Simulation summary

We ran OFR2 on tetragonal intermetallic Ti8Mo2NiPd (space group I4/mmm) and found that its DOS near EF (about ±0.4 eV) is 1.341 states/eV per atom.

We ran DFT-HSE06 on monoclinic intermetallic PtCu5 (space group P2/m) and found that its DOS near EF (about ±0.4 eV) is 0.222 states/eV per atom.

When monoclinic intermetallic TaWIr10 (space group C2/m) is calculated with AM05+SOC, the DOS near EF (about ±0.4 eV) is 0.660 states/eV per atom.

When LaRhGe3 (space group Fmm2) is calculated with LAK, the DOS near EF (about ±0.4 eV) is 0.300 states/eV per atom.

When monoclinic Ga4InAsN3Sb (space group Cm) is calculated with SCAN+rVV10, the DOS near EF (about ±0.4 eV) is 0.106 states/eV per atom.

When rhombohedral gold nickel oxide AuNiO2 (space group R-3m) is calculated with GAM, the DOS near EF (about ±0.4 eV) is 0.530 states/eV per atom, the spin polarization near EF is 59.59 % and the maximum atom-resolved spin moment is 0.820 Bohr magnetons.

We ran DFT-r2SCAN on monoclinic lanthanum yttrium bismuth selenide LaYBiSe (space group Cm) and found that its DOS near EF (about ±0.4 eV) is 0.439 states/eV per atom and its maximum zone-centre vibrational frequency of the computational cell is 165.5 cm⁻¹.

When tetragonal intermetallic RhCd2 (space group P4/mmm) is calculated with DFT-PBEsol, the DOS near EF (about ±0.4 eV) is 0.379 states/eV per atom, the G_VRH is 47.27 GPa, the Hill-averaged Young's modulus is 123.1 GPa, the maximum zone-centre vibrational frequency of the computational cell is 235.2 cm⁻¹, the Voigt-Reuss-Hill Poisson ratio ν_VRH is 0.302 and the polycrystalline longitudinal sound velocity is 4.314 km/s.

When cubic intermetallic Ru4Al3Ga (space group Im-3m) is calculated with DFT (LDA), the DOS near EF (about ±0.4 eV) is 0.756 states/eV per atom, the G_VRH is 116.0 GPa, the Hill-averaged Young's modulus is 299.0 GPa, the maximum zone-centre vibrational frequency of the computational cell is 363.2 cm⁻¹, the mixing enthalpy with respect to Pm-3m RuAl and Pm-3m RuGa is -3.755 meV/atom and the Voigt-Reuss-Hill Poisson ratio ν_VRH is 0.289.

When rhombohedral yttrium bismuth oxide Y6BiO12 (space group R-3) (-4.5% biaxial strain in (11-20), no Poisson relaxation) is calculated with DFT-PBEsol, the DOS near EF (about ±0.4 eV) is 0.489 states/eV per atom, the ΔE vs. the undeformed cell is 66.00 meV/atom and the mean in-plane stress σ∥ (positive = tensile) is -18.92 GPa.

We ran DFT-HSE06 on monoclinic intermetallic TiRu2RhAl2 (space group P2/m) and found that its DOS near EF (about ±0.4 eV) is 0.263 states/eV per atom.

We ran DFT-r2SCAN on Sc3Pt2Ga (space group Immm) and found that its DOS near EF (about ±0.4 eV) is 0.520 states/eV per atom and its maximum zone-centre vibrational frequency of the computational cell is 312.0 cm⁻¹.

When orthorhombic Zn2AuPtSr2Si4 (space group C222) is calculated with DFT (LDA), the DOS near EF (about ±0.4 eV) is 0.285 states/eV per atom.

We ran DFT-HSE06 on cubic nickel germanide NiGe (space group Pm-3m) and found that its DOS near EF (about ±0.4 eV) is 0.356 states/eV per atom and its maximum zone-centre vibrational frequency of the computational cell is 210.2 cm⁻¹.

When tetragonal intermetallic Hf2VMoGa2 (space group P-4m2) is calculated with DFT-HSE06, the DOS near EF (about ±0.4 eV) is 0.532 states/eV per atom and the mixing enthalpy with respect to P4/nmm HfVGa and P4/nmm HfMoGa is -27.43 meV/atom.

We ran GFN1-xTB (tight binding) on tetragonal B7N5Sb2 (space group I-4m2) and found that its DOS near EF (about ±0.4 eV) is 0.178 states/eV per atom.

We ran DFT-HSE06 on orthorhombic In3Zn3Pt2PdZr3 (space group Imm2) (pressure: 5 GPa) and found that its DOS near EF (about ±0.4 eV) is 0.298 states/eV per atom.

When tetragonal CuSrBaO2Se (space group I4/mmm) ((001) plane strained biaxially by +0.5%) is calculated with DFT-r2SCAN, the DOS near EF (about ±0.4 eV) is 0.333 states/eV per atom, the ΔE vs. the undeformed cell is 0.654 meV/atom and the mean in-plane stress σ∥ (positive = tensile) is 1.002 GPa.

When monoclinic intermetallic Na2Pd3 (space group C2/m) is calculated with DFT-PBEsol, the DOS near EF (about ±0.4 eV) is 0.733 states/eV per atom.

We ran r²SCAN-L on monoclinic cadmium mercury tin sulfide Cd3HgSn4S4 (space group Cm) (uniaxial [001] strain of +1%) and found that its DOS near EF (about ±0.4 eV) is 0.211 states/eV per atom.

When tetragonal intermetallic V4Ru6ZnIn (space group I4/mmm) is calculated with DFT-HSE06, the DOS near EF (about ±0.4 eV) is 0.568 states/eV per atom and the mixing enthalpy with respect to P4/mmm V2Ru3Zn and P4/mmm V2Ru3In is 3.515 meV/atom.

We ran DFT-PBEsol on orthorhombic intermetallic Mg3MoW2Rh6 (space group Cmmm) and found that its DOS near EF (about ±0.4 eV) is 0.600 states/eV per atom, its G_VRH is 100.4 GPa, its Hill-averaged Young's modulus is 253.5 GPa, its maximum zone-centre vibrational frequency of the computational cell is 334.3 cm⁻¹, its mixing enthalpy with respect to P4/mmm MgWRh2 and P4/mmm MgMoRh2 is -2.552 meV/atom and its Voigt-Reuss-Hill Poisson ratio ν_VRH is 0.262.

When orthorhombic intermetallic Pd4Ag4AlGa (space group Cmmm) is calculated with DFT (LDA), the DOS near EF (about ±0.4 eV) is 0.274 states/eV per atom.

We ran DFT-PBEsol on monoclinic intermetallic WNb (space group P21/m) and found that its DOS near EF (about ±0.4 eV) is 0.698 states/eV per atom and its maximum zone-centre vibrational frequency of the computational cell is 269.3 cm⁻¹.

When tetragonal Zr4Se3S (space group I4mm) is calculated with DFT-PBEsol, the DOS near EF (about ±0.4 eV) is 0.603 states/eV per atom, the maximum zone-centre vibrational frequency of the computational cell is 286.1 cm⁻¹ and the mixing enthalpy with respect to P4/nmm ZrS and P4/nmm ZrSe is 16.30 meV/atom.

We ran DFT (LDA) on monoclinic SnZnCu2S2TeSe (space group Cm) and found that its DOS near EF (about ±0.4 eV) is 0.134 states/eV per atom and its maximum zone-centre vibrational frequency of the computational cell is 305.8 cm⁻¹.

When tetragonal intermetallic Fe5NiGa2 (space group I4/mmm) is calculated with DFT-PBEsol, the DOS near EF (about ±0.4 eV) is 0.760 states/eV per atom, the spin polarization near EF is -29.37 %, the G_VRH is 60.19 GPa, the Hill-averaged Young's modulus is 163.0 GPa, the maximum zone-centre vibrational frequency of the computational cell is 309.6 cm⁻¹ and the maximum atom-resolved spin moment is 2.380 Bohr magnetons.

We ran DFT-r2SCAN on AlCd (space group P-3m1) (2 + 2 superlattice) and found that its DOS near EF (about ±0.4 eV) is 0.331 states/eV per atom.

We ran DFT (LDA) on monoclinic intermetallic Pd2AgAu (space group P2/m) and found that its DOS near EF (about ±0.4 eV) is 0.699 states/eV per atom.

We ran DFT-r2SCAN on orthorhombic intermetallic SrPdAu4 (space group Amm2) and found that its DOS near EF (about ±0.4 eV) is 0.265 states/eV per atom.

When monoclinic intermetallic Ti3NbAl2Ru6 (space group C2/m) is calculated with AM05, the DOS near EF (about ±0.4 eV) is 0.400 states/eV per atom.

When hexagonal tantalum niobium nitride Ta2NbN3 (space group P63/mmc) is calculated with DFT-HSE06, the DOS near EF (about ±0.4 eV) is 0.197 states/eV per atom.